{"formula": "XeF2 on clean Ru(0001)", "case": "coverage 0.99 per nm², reacted: split into Xe (on Ru) and 2 × F (on Ru), 2 Xe-F bonds opened", "xc": "r2SCAN+rVV10", "d_min(Xe_ads-Ru_surf) [Å]": 2.93, "d_min(F_ads-Ru_surf) [Å]": 2.22}